Computed values

Crystal  Case  Theory  Remark  Result
atomic B on the Si-terminated C49-TiSi2(021) surface  axes a < c < b, 1.2 B atoms/nm², most stable site  BEEF-vdW on rescaled rev-vdW-DF2 geometries  the same calculation in rev-vdW-DF2 missed its lab check on pure metals; the real surface would probably be partly covered by its own adatoms  ΔE_B = E(B*) + (3/2) E(H<sub>2</sub>, gas) − E(*) − E(BH<sub>3</sub>, gas) -0.61 eV
one He atom on free-standing graphene with a four-atom hole (one C and its three neighbours)  -  rev-vdW-DF2 on r²SCAN+rVV10 geometries  r2SCAN+rVV10 missed its lab check on the few such cases measured  adsorption energy at the physisorption minimum (negative for binding) -0.020 eV
clean GaAs(001) with the c(4×4)β reconstruction  reaction Sb2(g) → Sb2* (adsorption of a growth species), 1.28 nm² supercell  RPBE//r²SCAN+rVV10  not checked against measurements; a bond of the slab itself opens; includes a rearrangement of the surface  adsorption energy E<sub>ads</sub> (negative if bound) -0.82 eV
adatom of nitrogen on the NiAl(100) surface terminated by aluminum atoms  lowest-energy site at a coverage of 1.5 N/nm²  rev-vdW-DF2  this method missed its lab check on pure metals; the clean slab may be magnetic  ΔE_N = E(N*) + (3/2) E(H<sub>2</sub>, gas) − E(*) − E(NH<sub>3</sub>, gas) -0.57 eV
clean InP(111)A-2×2  reaction GaCH3(g) → GaCH3* (adsorption of a growth species), 1.80 nm² cell  rev-vdW-DF2//r²SCAN+rVV10  not checked against measurements  adsorption energy E<sub>ads</sub> (negative if bound) -1.96 eV
chemisorbed F on stepped Rh(211)  lowest-energy site at a coverage of 1.4 F/nm²  RPBE on rescaled rev-vdW-DF2 geometries  the same calculation in rev-vdW-DF2 missed its lab check on pure metals  E<sub>ads</sub> (F, ref. HF − ½ H<sub>2</sub> gas), negative if exothermic -0.28 eV
clean InAs (110) facet  reaction GaCH3(g) → GaCH3* (adsorption of a growth species), 1.57 nm² supercell  HSE06-D3(BJ)//r²SCAN+rVV10  not checked against measurements  adsorption energy E<sub>ads</sub> (negative if bound) -1.73 eV
H-covered InN(0001) surface with (2×2) periodicity and N adatoms  reaction GaH(g) → GaH* (adsorption of a growth species), 1.30 nm² supercell  r²SCAN+rVV10  not checked against measurements; a bond of the slab itself opens  adsorption energy E<sub>ads</sub> (negative if bound) -2.70 eV